Relaxed structures from a DFT study of the aqueous cleavage of the Si-N bond of Si(NHSiH3)(OH)2-NHSiH3 (a cluster model of silicon nitride) by HF2⁻; 3 further explicit waters

They can include metastable forms and fragments. Learned potentials proposed many of the starting structures.

An intermediate (2 F, 17 H, 2 N, 5 O and 3 Si atoms, charge -1, singlet), relaxed in B3LYP-D4 in a continuum of water:
29
pbc="F F F"
O -0.926 -0.795 -0.668
Si -0.683 -0.384 0.927
O -1.941 0.335 1.765
N -0.232 1.515 0.349
Si -1.619 2.593 -0.029
N 0.904 -0.555 1.619
Si 1.424 -1.888 2.603
F -1.127 -1.952 1.448
F 0.604 0.68 -2.176
O 2.5 -0.79 -1.055
O -0.972 1.931 -3.833
O 0.668 -3.001 -1.433
H -0.436 -0.248 -1.337
H -2.513 -0.289 2.235
H 0.352 1.964 1.064
H -2.643 1.817 -0.753
H -2.131 3.165 1.23
H -1.112 3.681 -0.897
H 1.478 0.28 1.724
H 1.48 -3.159 1.842
H 0.585 -2.111 3.81
H 2.799 -1.562 3.063
H -1.867 1.685 -3.556
H 2.142 -0.765 -0.147
H 1.867 -0.214 -1.556
H -0.372 1.449 -3.202
H 0.36 1.428 -0.497
H -0.042 -2.387 -1.151
H 1.455 -2.421 -1.391
